Calculations on Ba1 S2 (I4/mcm) (element: Ba) with r2SCAN, harmonic yield a r2SCAN rms vibrational amplitude of Ba per Cartesian direction at 298 K of 0.108 Å.